When cyclo[CCH(O)CH2CH2CCHCH2CH2]_ads → cyclo[CCH(O)CH2CH2CCHCHCH2]_ads + H_ads at the rhodium (100) surface is calculated with harmonic transition-state theory on r²SCAN+rVV10//rev-vdW-DF2 (remark: the same calculation in rev-vdW-DF2 missed its lab check on barriers; the path may rise further; only an estimate, as no saddle converged), the lg(k_fwd/s⁻¹) at 200 °C is 10.2, the lg(k_fwd/s⁻¹) at 300 °C is 10.7, the lg(k_fwd/s⁻¹) at 400 °C is 11.0 and the log10 of the reverse reaction rate per site in s⁻¹ at unit coverages and 300 °C is 3.8.

We ran harmonic transition-state theory on r²SCAN+rVV10//rev-vdW-DF2 on the reaction Ru(Me-amd)2(CO)2* → Ru(CH3NC(CH3)NCH2)(Me-amd)(CO)2* + H* on Ru(0001) precovered with 4.4 C2H5 per nm² (1.59 nm² cell, Me-amd: N,N'-dimethylacetamidinate) (remark: the same calculation in rev-vdW-DF2 missed its lab check on clean surfaces' barriers; the layer rearranges into a higher form than its reference, and a lower one may exist; the search may have missed a lower arrangement of the layer; may be too fast, as any rise to the separated fragments isn't counted) and found that its lg(k_fwd/s⁻¹) at 200 °C is 9.1, its lg(k_fwd/s⁻¹) at 300 °C is 9.8, its lg(k_fwd/s⁻¹) at 400 °C is 10.3 and its log₁₀ of the reaction probability per gas-surface collision at 300 °C, without blocking by the layer is 0.0.

When the surface step CCCH2O* + O* → CCCHO* + OH* on the (100) face of iridium is calculated with harmonic transition-state theory on RPBE//rev-vdW-DF2, the log10 of the forward rate constant in s⁻¹ at 200 °C, per site at unit coverages is 1.1, the log10 of the forward rate constant in s⁻¹ at 300 °C, per site at unit coverages is 3.1, the log10 of the forward rate constant in s⁻¹ at 400 °C, per site at unit coverages is 4.6 and the log10 of the reverse reaction rate per site in s⁻¹ at unit coverages and 300 °C is 0.1.